Simulation summary

a single Pt adatom on Au(111) under 1.5% of biaxial tension | r2SCAN+rVV10 | distance to the nearest Au atom (at the easiest hop's saddle): 2.55 Å | height above the clean surface's outermost atom (at the easiest hop's saddle): 1.74 Å | Bader charge (at the easiest hop's saddle): -0.16 e | magnitude of its Hirshfeld spin moment (at the easiest hop's saddle): 0.00 μB